the aqueous reaction HF + SiF(OH)2(OSiH3) → SiH3(OH) + SiF2(OH)2, undissociated molecules at 1 mol/L in pure water, no explicit solvent; LC-ωPBE-D3(BJ)/SMD//B3LYP-D4 (remark: checked against only a few measurements; the continuum hydrates HF too weakly); reaction Gibbs energy Δ<sub>r</sub>G at 25 °C: -22.0 kJ/mol
the aqueous reaction HCl + Sn(OH)3(OSi(OH)3) → Si(OH)4 + SnCl(OH)3, undissociated molecules at 1 mol/L in pure water, no explicit solvent; PBE0-D3(BJ)/SMD//B3LYP-D4 (remark: checked against only a few measurements); reaction Gibbs energy Δ<sub>r</sub>G at 25 °C: -64.6 kJ/mol